formula  space group  system  method  remark  result
Pd2As3P  P1  -  WC  doubtful: it includes the strain energy of another functional's geometry  energy of mixing from PdAs2 and PdP2 in the C2/c structure 15.24 meV/atom
FeS2  -  thin film exposing the (001) face, thickness ≈ 8 Å  DFT-PBEsol  -  electron affinity 4.48 eV